{"compound": "Si-backed O dangling bond with its O replaced by F, near the amorphous-SiO2/monolayer-MoS2 interface", "system": "distance from interface 1 into the amorphous SiO2: 1.5 Å", "method": "HSE06+D3(BJ)", "remark": "one site in one model; not checked against measurements", "passivation reaction energy (negative if exothermic) exchanging atoms with F2 molecules and O2 molecules (Fermi level at mid-gap of monolayer MoS2) [eV]": -2.65}